Simulation summary

Within r2SCAN+rVV10, zinc blende ZnO doped with Al on 4.17% of cation sites, charge-compensated by cation vacancies on 2.08% of cation sites (stress-free, one quasi-random Zn45Al2O48 cell) is found to have an average Bader charge of Zn of 1.28 e, an average Bader charge of Al of 2.56 e and an average Bader charge of O of -1.31 e.